{"formula": "Ta3NbS8", "sg": "R-3m", "xc": "LDA", "remark": "doubtful: it includes the strain energy of another functional's geometry", "alloy formation enthalpy from the R3̄m parent compounds TaS₂ and NbS₂ [meV per atom]": -1.483}
{"formula": "ordered Ta₀.₅Nb₀.₅S₂", "sg": "P2/m, #10", "xc": "r2SCAN", "remark": "doubtful: it includes the strain energy of another functional's geometry", "alloy formation enthalpy from the R3̄m parent compounds TaS₂ and NbS₂ [meV per atom]": -3.578}